| Formula | Symmetry | Theory | Result |
|---|---|---|---|
| TiVS4 | C2/m, monoclinic | r2SCAN+rVV10 | CIELAB lightness 71; CIE 1976 a* coordinate -3; b* 17; CIE 1976 a,b chroma 17 |
| CrSbSe | P2_1/c, monoclinic | r²SCAN | selenium 4p occupation number per atom 4.6; Se 4p-band center vs. VBM (occupied states) -3.88 eV |
| C2H10N2Nd2O16S4 | P-1, triclinic | r2SCAN+rVV10 | bulk modulus 48 GPa |
| ScHfPd2 | P4/mmm, tetragonal | r²SCAN | DOS(EF) (with SOC) 0.77 per eV per atom |